Simulation summary

| Crystal | System | Method | Remark | Log10 of the equilibrium fractional coverage by the intact molecule, ignoring reactions (250 °C) |
|---|---|---|---|---|
| a-SiO2 slab with 4.1 surface OH per nm² | H2 adsorbed on a full inhibitor layer of trimethoxy(phenyl)silane (bound by SiPh(OMe)3 + H* → SiC8H11O2* + CH4O; 2.1 per nm²), 1.45 nm² surface unit cell, gas-phase pressure of 10 Pa | transition-state theory on HSE06-D3(BJ)//r²SCAN+rVV10 | r2SCAN+rVV10 missed its lab check on layers' densities and losses; one patch of a glass that a learned potential made; the slab has a lower form | -7.0 |